According to PBEsol, Ag solute at the Σ5(210)[001] STGB in bcc Mo (one solute atom per 0.89 nm²) (remark: the same calculation in r2SCAN missed its lab check) has a min E$_{seg}$ vs. substitutional solute in bulk Mo (E$_{seg}$ < 0: segregation favored) of -1.08 eV.